With GFN1-xTB (tight binding), we obtain for aluminum monophosphide (space group P4_2/mnm) (ε_biax = +3% in the (100) plane, all other strains zero) an elastic strain energy of 17.59 meV per atom and a direction-averaged in-plane stress σ_ip (positive for tension) of 4.000 GPa.